Computed values

Compound & Symmetry & Functional & Remark & ΔHf [eV atom⁻¹] \\
\hline
ordered CsMg0.5Cd0.5As0.75P0.25 & Fmm2 & hybrid DFT (HSE06) & - & -0.61 \\
In7P2As5 & R3m & PET-OMAD-S (machine-learned potential) & - & -0.19 \\
Ti2V3Fe & R-3m & RPA@r²SCAN & - & -0.12 \\
Na3ZnF6 & R3 & BEEF-vdW & - & -2.47 \\
Ca3SeC3 & Cmmm & TM & - & -0.60 \\
Ti3NbAl4 & C2 & BEEF-vdW & - & -0.32 \\
Pt3S8 & R-3 & r²SCAN-L & - & -0.20 \\
Y3As2Bi & P-3m1 & DFT (LDA) & doubtful: it includes the strain energy of another functional's geometry & -1.38 \\